Calculated properties

Nb2WMo2 in I4/mmm was studied in PBEsol+SOC, where its density of states within about 0.2 eV of the Fermi level equals 0.539 states/eV per atom.
Within r2SCAN meta-GGA, TaNbV2N4 in Pmm2 is found to have a formation energy of -1.31 eV/atom.